InGaZnO4 in the amorphous state, O atom (neighbours Ga at 1.90 Å (which has 4 O), In at 2.12 Å (5 O), In at 2.30 Å (5 O), In at 2.59 Å (6 O); 3.93 Å from the defect) at an O vacancy (charge +2; the missing O was bonded to 1 In, 1 Ga and 1 Zn; nearest metals In at 2.2 Å, Ga at 2.4 Å, Zn at 2.7 Å, Zn at 2.8 Å and In at 3.2 Å), broadened by 1 eV, energy scale aligned to the experimental peak of ZnO by LAK with a full core hole on r2SCAN geometries (remark: such values missed their lab check; a learned potential made the glass) => onset of the O K-edge absorption (where the cross-section reaches 0.25 Mb) 531.91 eV, centroid of the O K-edge absorption (over 528 to 548 eV) 537.98 eV, peak energy of the O K-edge absorption (1st of 2 peaks) 533.4 eV, peak energy of the O K-edge absorption (2nd of 2 peaks) 535.8 eV